Calculations on Pbcn Mo2C(010) on P-31m SrSb2O6(10-11) with r2SCAN+rVV10 (remark: this method failed a lab check: work of separation) yield a work of separation of 2.77 J/m^2. Calculations on Li(110) on a NiS(11-20) substrate, lattice match 3 with r2SCAN+rVV10 yield a work of separation of 3.39 J/m^2, a minimum atom–atom distance between film and substrate of 2.25 Å and a contact potential difference of -2.06 eV. With r2SCAN+rVV10 with HSE06 band edges, we obtain for the LaSeF(10-10)/CaTe(100) heterointerface a valence band offset (LaSeF relative to CaTe) of -1.10 eV and a conduction band offset (LaSeF relative to CaTe) of -0.676 eV. With r2SCAN+rVV10 with HSE06 band edges, we obtain for the TaVO5(100)/Si2N2O(100) heterointerface a valence band offset (TaVO5 relative to Si2N2O) of -0.188 eV and a conduction band offset (TaVO5 relative to Si2N2O) of -3.34 eV.